Simulation summary

Compound	Symmetry	System	Functional	Remark	Result
wurtzite AlN	P63mc	Ge on N's site, net spin 2 μB at charge +3 and 3 μB at charge +2	HISS	one charge is never the lowest (negative U)	ΔQ (+3/+2) 5.91 amu^½ Å; largest atomic displacement between the +3 and +2 charge states 0.63 Å
clean Mo(110)	-	hexanethiol adsorbed, 1.12 nm² supercell	transition-state theory on r2SCAN+rVV10	-	activation energy of non-dissociative desorption at 250 °C (Arrhenius) 2.20 eV; log10 of the frequency factor for molecular desorption in s⁻¹ at 250 °C 18.5; log10 of the rate coefficient for molecular desorption in s⁻¹ at 150 °C -7.8; log10 of the rate coefficient for molecular desorption in s⁻¹ at 250 °C -2.7; log10 of the rate coefficient for molecular desorption in s⁻¹ at 350 °C 0.7; log10 of the rate coefficient for molecular desorption in s⁻¹ at 450 °C 3.1
In-substituted wurtzite GaN (33.3% cation-site substitution)	-	(0001) thin film under -3% biaxial strain, one quasirandom Ga32In16N48 supercell	r2SCAN	not checked against measurements	low-frequency dielectric constant for E ⊥ c, clamped cell 10.02; static dielectric constant along c at fixed strain 11.52
amorphous In-Ga-Zn oxide (In:Ga:Zn = 2:1:2)	-	O atom (bonded to 2 In and 1 Zn; 3.45 Å from the defect) at interstitial H (charge +1; as a hydroxyl; nearest metals In at 2.5 Å, Ga at 2.7 Å, In at 2.7 Å, In at 2.9 Å and Ga at 2.9 Å)	r2SCAN	not checked against measurements; a learned potential made the glass; without the cell's charged background, about 0.2 eV higher per unit of positive charge; with the core hole its sign may differ	initial-state O 1s core-level binding energy shift relative to the O average in the defect-free film -0.27 eV; change in the atom's initial-state O 1s binding energy on introducing the defect 0.11 eV
prereaction complex for the addition MoO2Cl2(g) + CH3OH(g) → MoO(CH3O)(OH)Cl2(g)	-	calculated as a singlet	ωB97X-D3(BJ)	-	molar entropy at 298 K and 1 bar referenced to the isolated reactants -151.3 J/(mol K); Hirshfeld charge of the first reactant fragment -0.15 e
α-cristobalite SiO2(101) with 4.9 Cl per nm²	-	(dimethylamino)trimethylsilane adsorbed, 1.63 nm² cell	transition-state theory on optB88-vdW//r2SCAN+rVV10	not checked against measurements	log10 of the rate coefficient for molecular desorption in s⁻¹ at 150 °C 10.9; log10 of the rate coefficient for molecular desorption in s⁻¹ at 250 °C 12.0; log10 of the rate coefficient for molecular desorption in s⁻¹ at 350 °C 12.7
electron-induced loss of a singly charged oxygen cation from gas-phase CrOF2 leaving neutral CrF2 and 2 free electrons	-	-	r2SCAN-D4//ωB97X-D3(BJ)	not checked against measurements	thermochemical onset at 0 K 19.09 eV
non-crystalline In–Ga–Zn oxide with [In]:[Ga]:[Zn] = 1:3:6	-	O atom (bonded to 2 Ga and 1 Zn; 3.00 Å from the defect) at an O vacancy (charge 0; the missing O was bonded to 1 Ga and 3 Zn; nearest metals Zn at 2.1 Å, Zn at 2.1 Å, Zn at 2.5 Å, Ga at 2.6 Å and Ga at 3.1 Å)	r2SCAN	not checked against measurements; a learned potential made the glass; with the core hole its sign may differ	initial-state O 1s core-level binding energy shift relative to the O average in the defect-free film 0.47 eV; change in the atom's initial-state O 1s binding energy on introducing the defect 0.10 eV
Si2N2O	Cmc21	Zn on Si's site, net spin 3 μB at charge +1 and 2 μB at charge 0, in a metastable form at charge 0	DD-r2SCAN	the spin is unsure; such values missed their lab check	spectral width of the emission at T = 0 K (e⁻ capture, initial q = +1) 0.65 eV
an O vacancy with added NH near the interface of amorphous HfO2 on amorphous In2O3	-	2.0 Å into the amorphous HfO2 from interface 1	HSE06	one site in one model; a lower structure may be missing; the passivant doesn't stay bonded at the defect; includes a wider rearrangement of the stack; not checked against measurements	reaction energy for passivation with N2 and H2 molecules as sources and sinks of atoms (negative if exothermic), EF at mid-gap of amorphous In2O3 -0.56 eV; energy of the passivation reaction with NH3 that releases H2 (negative = exothermic), EF at midgap of amorphous In2O3 0.55 eV
anatase titania	I41/amd, tetragonal	pair made of H at an interstitial site and H at an interstitial site (H_i–H_i), charge +2, C2h symmetry, local vibrational mode: the highest of 4, shared by the defect's H and H	HSE06 at r2SCAN's lattice	-	vibrational frequency in the harmonic approximation 3640 1/cm
monoclinic P21/c ZrO2 co-doped with Ga (6.25%) and Nb (6.25%) on the cation sublattice	-	zero stress, one Zr28Ga2Nb2O64 special quasirandom structure (SQS)	r2SCAN+rVV10	-	crystal density 5.840 g/cm^3; effective infrared-active mode frequency 342 1/cm
zinc-blende Si0.5Ge0.5	F-43m, cubic	C at an interstitial site (C_i), atomically ordered alloy, net magnetization 0 μB/cell (q = 0), 1 μB/cell (q = -1)	HISS	-	ΔQ (0/-1) 2.10 amu^½ Å; largest atomic displacement between the 0 and -1 charge states 0.22 Å
Co2Al9	P21/c, monoclinic	-	rev-vdW-DF2	-	nearest-neighbor Al-Al distance 2.693 Å; shortest Al-Co interatomic distance 2.373 Å
bare NiSi(010), in the setting Pnma, whose b is the shortest axis	-	surface Si atom (bonded to 4 Ni and Si, and to C of the adsorbate; level with the adsorbate-free surface's top heavy atom) beside reacted MgCp2 (split into C5H5Mg (on Ni) and C5H5 (on Ni and Si)), coverage 0.89 per nm²	r2SCAN on r2SCAN+rVV10 geometries	the thin slab distorts; the surface is metastable, as it has a lower form; other products may be lower	atoms-in-molecules (AIM) charge on Si in the ground state 0.91 e; net Bader charge of the core-ionized silicon atom, core-hole charge included -0.01 e
rutile SnO2	P42/mnm	Ti on Sn's site, neutral, 1e20 defects/cm³	HSE06 (partly with r2SCAN force constants) + T-matrix and Boltzmann transport	the same calculation in r2SCAN missed its lab check	κ_lat perpendicular to c at 300 K 37.3 W/(m·K); κph(300 K) along c 54.4 W/(m·K)
a-InZnO (In:Zn = 1:3)	-	O atom (bonded to 1 In and 2 Zn; to 3 In and 1 Zn without the defect; 1.33 Å from the defect) at interstitial H (charge -1; as a hydroxyl; nearest metals Zn at 2.2 Å, In at 2.4 Å, Zn at 2.5 Å, In at 2.6 Å and Zn at 2.6 Å)	r2SCAN	not checked against measurements; a learned potential made the glass; it may ionize in a larger cell; metals trap two of the electrons, and in HSE06 such forms are almost never as stable as charge +1; includes a lasting rearrangement of the glass; without the cell's charged background, about 0.2 eV higher per unit of positive charge; with the core hole its sign may differ	initial-state O 1s core-level binding energy shift relative to the O average in the defect-free film -0.47 eV; change in the atom's initial-state O 1s binding energy on introducing the defect -0.43 eV
B2 rhodium aluminide	Pm-3m, cubic	relaxed using the r2SCAN functional	PBEsol + Boltzmann transport with a constant relaxation time	the same calculation in r2SCAN missed its lab check on Hall coefficients for a constant mean free path; the mean Hall coefficient's sign depends on the scattering that is assumed	ordinary Hall coefficient R0 in the weak-field limit at 295 K (negative for electron-like carriers) 1.07 ×10⁻¹⁰ m³/C
hydrogenated amorphous carbon with 36 atomic percent hydrogen (simulated as C96H54)	-	reaction C=C + H2O → C(OH)-CH of one molecule with one C=C bond, mean of representative bonds, n = 3	r2SCAN+rVV10	barely checked against measurements; the glass is a bond-switching model; probably about 0.2 eV too low, to judge by coupled cluster on molecules	reaction barrier measured from the free molecule and the empty glass 2.56 eV; activation energy Ea from the lowest-energy pre-reaction state at the bond 2.53 eV
non-crystalline In–Ga–Zn oxide with [In]:[Ga]:[Zn] = 4:2:3	-	O atom (bonded to 4 In; 2.99 Å from the defect) at an O vacancy (charge 0; the missing O was bonded to 3 In and 1 Zn; nearest metals In at 1.8 Å, Zn at 1.8 Å, In at 2.5 Å, In at 3.1 Å and Zn at 3.6 Å)	HSE06 on r2SCAN geometries	such values missed their lab check; a learned potential made the glass	C_Q (e²qQ/h) of ¹⁷O -3.31 MHz
Ge-substituted InAs (F-43m, In-site dopant fraction 6.25%, dopant concentration 1.1×10²¹ cm⁻³)	-	periodic dopant array, charge state q = 0, cell fixed to the undoped r2SCAN+rVV10 lattice, no SOC	LAK on r2SCAN geometries	the same calculation in HSE06 missed its lab check	rigid-band blue shift of the absorption edge of the undoped host at the same electron density 1.425 eV; m*_opt (undoped host, rigid bands, same electron concentration) 0.270 m_e; ħω_p (unscreened, undoped host in the RBA, equal electron density) 2.38 eV
monoclinic P21/c ZrO2 co-doped with In (3.12%) and Nb (3.12%) on the cation sublattice	-	zero stress, one Zr30InNbO64 special quasirandom structure (SQS)	LDA	not checked against measurements	E − E_Pca2_1 -36.8 meV per formula unit
rhombohedral perovskite LAO	-	O-site vacancy (V_O), charge-state-specific ground-state geometry	HSE06	not checked against measurements	donor level (+/0) above Ev 3.91 eV
(100)-cut slab of θ-Al2O3 (C2/m) with 6 cationic layers and vacuum on both sides	-	indexed on a 11.8 × 2.9 × 5.6 Å cell, 2×1 cell, with 1 × (O added as a peroxide) on each face per 33 Å² cell	r2SCAN+rVV10	not checked against measurements; the k-mesh can miss a band edge	ionization energy averaged over both surfaces 7.23 eV; electron affinity E_vac − EC (avg. of both sides) 2.04 eV; calculated E_gap (counting any surface states) 5.19 eV